First-principles data

Crystal & Case & Theory & Remark & C_Q (e²qQ/h) of ⁷¹Ga [MHz] \\
\hline
non-crystalline InGaZnO$_{4}$ formed by cooling at 3 kelvin per picosecond & Ga atom (bonded to 4 O; 2.80 Å from the defect) at interstitial H (charge -1; as a hydroxyl; nearest metals Zn at 2.3 Å, Ga at 2.3 Å, In at 2.5 Å, Ga at 2.8 Å and In at 2.8 Å) & HSE06 on r2SCAN geometries & such values missed their lab check; a learned potential made the glass; it may ionize in a larger cell; metals trap two of the electrons, and in HSE06 such forms are almost never as stable as charge +1 & 25.7 \\